Simulation summary

bcc Mo symmetric tilt Σ9 (221)/[1$\bar{1}$0] GB with F solute, 0.89 nm² per solute atom
functional: DFT (r2SCAN)
remark: not checked against measurements
energy change on moving the solute from a substitutional site in bulk Mo to the free-surface site where cleavage leaves it: -5.40 eV